Simulation summary

AgAlSiTe₂Se₂ (C2) / r2SCAN+D3(BJ) (remark: doubtful) / hole mass (harmonic mean over directions) 0.990 m_e